Simulation summary

HSE06+D3(BJ) run on Al2GaP3 in Cmc21, no. 36 (remark: doubtful: it includes the strain energy of another functional's geometry) finished: energy of mixing from GaP and AlP in the P63mc structure = 2.556 meV/atom